Crystal; Symmetry; Functional; net magnetization [μB/atom]
Ag2CuF6; P21/c; DFT-r2SCAN; 0.00
Cu7 La1 O12; Im-3; DFT-r2SCAN; 0.00
Br4 Cl2 Np1; P-1; r2SCAN+rVV10; 0.00
Co1 F6 Na2 Ni1; P2_1/c; r2SCAN+U; 0.10
Ca13 Nb3 O36 Si8; P1; DFT-r2SCAN; 0.02
CuNb2O6; C2; r2SCAN+U; 0.11
F6 Li1 Rb4; Cc; DFT-r2SCAN; 0.09
Cs1 Np1 O6 Pu1; C2/m; r2SCAN+U; 0.33
Ce3CI5; P-1; r2SCAN+U; 0.00
BaOs2F12; P-1; r2SCAN+rVV10; 0.00
K2MoF6; P-3m1; r2SCAN+U; 0.22
cubic VN; -; DFT-r2SCAN; 0.00
Cu4 Fe1 Ni3; C2/m; DFT-r2SCAN; 0.00
Ba6 F26 Ni7; Immm; r2SCAN+U; 0.05
Fe3Ni; Fm-3m; DFT-r2SCAN; 2.35
Ru4 Ta3 Ti1; Pmmm; DFT-r2SCAN; 0.15
Ag1 S8 V4; Pm; r2SCAN+rVV10; 0.00
TiV2Sn; P42/mmc; DFT-r2SCAN; 0.00
Al5 Ce2 Ga1; Amm2; DFT-r2SCAN; 0.00
Ti2 W1; I4/mmm; DFT-r2SCAN; 0.35
Ca1 Fe1 I1 O2; C2/m; r2SCAN+U; 0.00
Ag3 Br2 F6 Ga1; C2/m; DFT-r2SCAN; 0.00
Ba1 Br8 Mn1 Sr2; P2/m; r2SCAN+U+rVV10; 0.42
Cu1 La1 Rb1 Se3; Cmcm; r2SCAN+rVV10; 0.00
Ga1 Ti2 V1; P4/mmm; DFT-r2SCAN; 0.00
P1 Sc1 Ti1; Pnma; DFT-r2SCAN; 0.00
B2 Ir2 Rh1 Sc1; Cmmm; DFT-r2SCAN; 0.00
Cr2 Np1 Rb3 Se6; C2/m; r2SCAN+rVV10; 0.83
Ni1 Pt3 Te8; C2/m; r2SCAN+rVV10; 0.06
Mn1 Pt1 Zr2; P4/mmm; DFT-r2SCAN; 0.00
Ac1 O6 Ru1 Zr1; P312; DFT-r2SCAN; 0.00
Ir1 Np1 O6 Pb1; P-31c; DFT-r2SCAN; 0.00